DFT results

With DFT-HSE06, we obtain for O₆Pb₂SnZr (Pmm2, No. 25) a theoretical energy band gap of 3.41 eV.